Computed values

tetragonal IrCuPt₄ (I422) / PET-OMat-S (machine-learned potential) (remark: without LO-TO splitting) / highest-frequency Γ mode without LO–TO splitting 314 cm⁻¹
monoclinic Ir₂SbAsSe₂ (P2₁), under uniaxial strain of -2.25% in the [001] direction / DFT (PBEsol) (remark: without LO-TO splitting) / highest-frequency Γ mode without LO–TO splitting 269 cm⁻¹
monoclinic HgPbZn₃S₃Te₂ (Cm) / MACE-MPA-0+D3(BJ) (machine-learned potential) (remark: without LO-TO splitting) / highest-frequency Γ mode without LO–TO splitting 306 cm⁻¹
trigonal Bi₂O₂S (bismuth oxysulphide) (P3̄m1), +2% biaxial (0001) strain at constant perpendicular cell length / AM05 (remark: without LO-TO splitting) / highest-frequency Γ mode without LO–TO splitting 377 cm⁻¹
In4Te3 (R-3m) / DFT (PBEsol) (remark: without LO-TO splitting) / highest-frequency Γ mode without LO–TO splitting 121 cm⁻¹
hexagonal Mo₃Rh₂Co (P6̄m2) / PET-OMat-S (machine-learned potential) (remark: without LO-TO splitting) / highest-frequency Γ mode without LO–TO splitting 240 cm⁻¹
ZnAl2GeN4 (Pm) / r2SCAN meta-GGA (remark: without LO-TO splitting) / highest-frequency Γ mode without LO–TO splitting 823 cm⁻¹
tetragonal MgCoO₂ (P4/mmm) / rigid-ion Morse (force field) (remark: not the ground state; without LO-TO splitting) / highest-frequency Γ mode without LO–TO splitting 641 cm⁻¹